Computed values

HSE06 at r2SCAN's lattice predicts that the F-C pair (F_O–C_Si) in low quartz (SiO2) (charge +1, C1 symmetry, local vibrational mode: the 3rd highest of 4, mostly of atoms other than the defect's C and F) (remark: its lab check passed, but had no case like this; may lie within the host's longitudinal optical band) has a harmonic wavenumber of 1274 cm-1.